Sn4Se3S5, sheet by WC (remark: doubtful: it includes the strain energy of another functional's geometry) => mixing enthalpy ΔH_mix with respect to SnSe2 and SnS2 in the same 2D structure 5.546 meV/atom
Sn3SeS5, 2D slab by DFT (PBEsol) (remark: doubtful: the cell and its end members may not have kept one structure) => mixing enthalpy ΔH_mix with respect to SnSe2 and SnS2 in the same 2D structure 2.640 meV/atom
Sn2SeS3, 2D slab by RPBE+D3 (remark: doubtful: it includes the strain energy of another functional's geometry) => mixing enthalpy ΔH_mix with respect to SnSe2 and SnS2 in the same 2D structure 4.450 meV/atom